{"compound": "InCu₃Se₄", "space_group": "I4̄2m", "method": "r²SCAN", "enthalpy of formation [eV per atom]": -0.4}
{"compound": "La3GeS2", "space_group": "Immm", "method": "r²SCAN+SOC", "enthalpy of formation [eV per atom]": -2.0}
{"compound": "NbCs₂ClI₅", "space_group": "I4mm", "method": "LDA", "remark": "doubtful: it includes the strain energy of another functional's geometry", "enthalpy of formation [eV per atom]": -1.4}
{"compound": "Cr₂₃C₆", "space_group": "Fm3̄m", "method": "HSE06", "remark": "doubtful: it includes the strain energy of another functional's geometry", "enthalpy of formation [eV per atom]": 0.8, "lab value": "formation enthalpy = -87.2 kcal/mol (298 K)"}